First-principles data

Dissolved Ir in NiSi [Pnma] (rich limits from the elemental reference phases or the onset of spontaneous vacancy formation, neglecting secondary compound phases) was studied in RPBE on r²SCAN geometries (remark: the same calculation in r2SCAN missed its lab check; this route is in doubt), where its Q (V_Si mechanism, equilibrium, Ni-rich, from the most stable site) equals 2.58 eV and its equilibrium activation energy for diffusion by the Si vacancy mechanism, relative to its most stable site (Si-rich limit) equals 5.36 eV.